Compound & Space group & Case & Theory & Remark & Result & measured \\
\hline
trigonal GeSiW(0001) surface & No. 153 & d_slab = 8.9 Å & SevenNet-l3i5 (machine-learned potential) & - & E_surf 1.24 J/m² & - \\
trigonal ordered In0.625Al0.375N & No. 156 & substitutional Hg impurity at the In site (site 1 of 5), 1/15 substitution & DFT (PBE) & - & calculated gap between the highest occupied and lowest unoccupied levels 0.000 eV & - \\
LuCoMnSi2 & I-4m2 & Ti substituting for Lu, 1 in 5 & DFT (PBE) & - & lattice parameter a 3.807 Å; lattice parameter c 9.980 Å; doped-site bond distance d_avg, averaged over the 16 nearest neighbours 3.024 Å; relative change in volume per atom -1.973 % & - \\
orthorhombic MoTaW(110) surface & No. 42 & d_slab = 3.9 Å & EAM (force field) & - & E_surf 2.67 J/m² & - \\
rhombohedral Br5Cl3Cs12O2 & No. 155 & - & HSE06@PBE & - & calculated energy gap 3.59 eV & - \\
triclinic ordered GaSe0.875S0.125 & No. 1 & neutral vacant Se site (site 6 of 7), 32-atom cell, μi = μi(pure element) & PBE+D3(BJ) & - & formation energy E_f 2.85 eV & - \\
Sn2SSe & R-3m & (11-20) surface, 6.3 Å film & DFT (PBE) & - & WF 4.18 eV & - \\
C40 niobium disilicide(0001) surface & No. 181 & d_slab = 11.0 Å & vdW-DF-C09 & doubtful: it includes the strain energy of another functional's geometry & E_surf 2.75 J/m² & - \\
KCaCO3F & P-6m2 & (11-20) surface, 5.2 Å film & WC & doubtful: it includes the strain energy of another functional's geometry & E_surf 0.52 J/m² & - \\
A15 trivanadium silicide & No. 223 & neutral vacant Si site, 32-atom supercell & DFT (r2SCAN) & - & N(E) within ~0.4 eV of EF 1.162 states/eV per atom & - \\
monoclinic Mo3Se5Te & No. 8 & 2D form, 1 monolayer & HSE06@PBE & - & calculated Eg^dir 1.869 eV & - \\
epsilon-FeSi-type nickel monosilicide(001) surface & - & d_slab = 8.9 Å & DFT (LDA) & - & N(E) within ~0.2 eV of EF 0.320 states/eV per atom & - \\
rock-salt lead(II) selenide(001) surface & No. 225 & d_slab = 12.4 Å & DFT (r2SCAN) & - & calculated energy gap 1.38 eV & bulk PbSe (rocksalt, Fm-3m): band gap 0.26 eV (direct) \\
ordered GeSe0.75S0.25 & - & 2D form & optB86b-vdW & - & electron affinity χ 3.42 eV & - \\
monoclinic Ni3Pd(010) surface & No. 11 & d_slab = 5.4 Å & DFT (PBEsol) & - & N(E) within ~0.2 eV of EF 1.629 states/eV per atom; spin polarisation of the electronic states near the Fermi level -75.54 %; highest spin moment of any atom 0.783 Bohr magnetons & - \\
hexagonal Mo3S8Sn & No. 187 & neutral vacant Mo site (site 2 of 2), 36-atom supercell & rev-vdW-DF2 & - & N(E) within ~0.4 eV of EF 0.172 states/eV per atom & - \\